Computed values

Q: What does DFT-LDA give for the Rh-Pt compound RhPt in P4/mmm, No. 123?
A: The formation energy per atom is 0.0 eV/atom.